Formula & System & Functional & Remark & Result \\
\hline
tetragonal P42/nmc HfO$_{2}$ with Cd substituting 9.38% of the cation sites and charge-compensating vacancies on 4.69% of the O sites & unstressed, disorder represented by a single Hf$_{29}$Cd$_{3}$O$_{61}$ quasirandom cell & r²SCAN+rVV10 & the tetragonal cell is distorted, and is tetragonal only on average & volume per cation site 33.19 Å³ \\
Hf$_{0.5}$Zr$_{0.5}$O$_{2}$ (Pca2₁) & epitaxially strained to the (111) plane of the polar phase at +2% biaxial strain, in its own lowest-energy orientation, single Hf$_{16}$Zr$_{16}$O$_{64}$ SQS & r²SCAN+rVV10 & - & volume per cation site 34.28 Å³; mean in-plane stress (positive if tensile) 6.8 GPa \\
wurtzite AlN alloyed with Gd at 8.33% of the cation sites & (0001) film, biaxial strain ε = -3%, one Al$_{44}$Gd$_{4}$N$_{48}$ quasirandom cell, lowest-lying unconstrained +P to −P path found, 48 f.u. & r²SCAN+rVV10 & 4f levels left out & volume per cation site (at the transition state) 21.48 Å³; c/a ratio (at the transition state) 1.709; calculated band gap (at the transition state) 3.81 eV \\
wurtzite Al0.83Sc0.17N with La on 4.17% of the cation sites & stress-free, one quasi-random Al38Sc8La2N48 cell, lowest unconstrained path found for polarization reversal in 48 formula units & r²SCAN+rVV10 & - & volume per cation site (at the transition state) 23.02 Å³; c/a ratio (at the transition state) 1.590; calculated band gap (at the transition state) 3.34 eV \\
wurtzite AlN alloyed with Sc at 41.7% of the cation sites & (0001) epitaxial film, biaxial strain of -1%, alloy modelled by one Al$_{28}$Sc$_{20}$N$_{48}$ SQS, spatially uniform P reversal passing through hexagonal BN-like layers & r²SCAN+rVV10 & - & volume per cation site (at the transition state) 21.04 Å³; c/a ratio (at the transition state) 1.383; calculated band gap (at the transition state) 1.54 eV \\
m-phase Hf$_{0.5}$Zr$_{0.5}$O$_{2}$ (P21/c) with a germanium content of 6.25% of all cations & epitaxially strained to the (111) plane of the polar phase at -1% biaxial strain, in its own lowest-energy orientation, single Hf$_{15}$Zr$_{15}$Ge$_{2}$O$_{64}$ SQS & r²SCAN+rVV10 & the monoclinic phase is strongly distorted & volume per cation site 34.62 Å³; mean in-plane stress (positive if tensile) 0.9 GPa \\
scandium-doped wurtzite GaN (25% of cation sites) with dopants filling consecutive basal planes in turn & σ = 0, Ga$_{36}$Sc$_{12}$N$_{48}$ cell, lowest unconstrained +P → −P path found for 48 f.u. & r²SCAN+rVV10 & - & volume per cation site (at the transition state) 24.66 Å³; c/a ratio (at the transition state) 1.651; calculated band gap (at the transition state) 2.48 eV \\
Hf$_{0.5}$Zr$_{0.5}$O$_{2}$ in the polar orthorhombic phase (space group Pca2_1, No. 29) with uncompensated V_O on 3.12% of O sites & zero external stress, single Hf$_{16}$Zr$_{16}$O$_{62}$ SQS cell, concerted ferroelectric switching by O migration across the cation layers via Pbcm & r²SCAN+rVV10 & - & volume per cation site (at the transition state) 32.28 Å³; calculated band gap (at the transition state) 2.08 eV \\